Computed values

At the r2SCAN+rVV10 level, an N atom (in H3N2; bonded to H and N, and to 2 Cu of the surface) of the adsorbed product of the step N2H4 → NHNH2* + H* (N2H4 dissociates at a bond to H) on bare Cu(100) (coverage 0.99 per nm²) (remark: the product may have lower forms) shows a r(N-H) of 1.02 Å, an internuclear distance of the nitrogen-nitrogen bond of 1.46 Å, a shortest N(adsorbate)–Cu(surface) bond length of 1.94 Å, a longest N–Cu bond length to the surface of 2.01 Å and a z − z(top heavy atom of the adsorbate-free surface) of 1.5 Å.